First-principles data

## clean Ru(0001) vs. a-Si3N4 bearing 4.3 NH2/nm² and 4.3 NH/nm², initial uptake of tricarbonyl(2,3-dimethylbutadiene)ruthenium after the inhibitor acetylacetone (enol) (100 Pa; a full layer wherever it stays), p_precursor = 10 Pa
transition-state theory on rev-vdW-DF2//r2SCAN+rVV10 (no better than guessing on published processes) results
remark: this method missed its lab check on sticking probabilities; first steps on ideal surfaces, not a film's selectivity; one patch of a glass that a learned potential made; the slab has a lower form; this approach missed its lab check on selectivity; uptake on Ru(0001) may be too high
log10 of the uptake rate ratio of Ru(0001) to Si3N4 at 150 °C: -3.3
log10 of the uptake rate ratio of Ru(0001) to Si3N4 at 250 °C: -3.2
log10 of the uptake rate ratio of Ru(0001) to Si3N4 at 350 °C: -3.1